{"compound": "SnGe4S2Te3", "space_group": "Cm", "method": "PBEsol", "remark": "doubtful: the gap is so narrow that the bands may be inverted", "hole effective mass (harmonic mean over directions) [mₑ]": 0.085}